Simulation summary

Crystal	Case	Functional	Remark	Result
gas-phase dissociative electron attachment e⁻ + NbF5(NCMe) → NbF4(NCMe) + F⁻	NCMe: acetonitrile	PBE0-D3(BJ)//ωB97X-D3(BJ)	not checked against measurements	E$_{th}$ (thermochemical, 0 K) 1.93 eV
amorphous SiO$_{2}$ slab terminated with OH at an areal density of 4.1 nm⁻²	etch step (*O)3SiF + CF4(g) → (*O)2SiF2 + *OCF3 (CF4 breaking the Si-O back bond), at the Si that starts bonded to F at 1.58, O at 1.60, O at 1.61 and O at 1.63 Å, whose 1.63 Å bond breaks, 1.45 nm² cell	r²SCAN+rVV10	this method missed its lab check on barriers; one patch of a glass that a learned potential made; one site of one small amorphous model; the reference surface relaxed to a lower form; the surface is metastable, as it has a lower form	reaction barrier measured from the adsorbed initial state 3.00 eV; relative TS energy (separated reactants = 0) 2.64 eV; ΔE‡_rev 4.13 eV; overall activation energy (maximum energy increase from any state to any subsequent state) 3.00 eV